the gas-phase ion-pair formation e⁻ + SnMe2(OH) → SnMe2⁺ + OH⁻ + e⁻ by ωB97M-V//ωB97X-D3(BJ) (remark: not checked against measurements) => thermodynamic threshold energy at 0 K 8.77 eV
gas-phase dissociative electron attachment e⁻ + GaMe2(OH2) → GaMe(OH2)⁻ (as loosely held pieces) + CH3 by ωB97M-V//ωB97X-D3(BJ) (remark: not checked against measurements) => thermodynamic threshold energy at 0 K 1.48 eV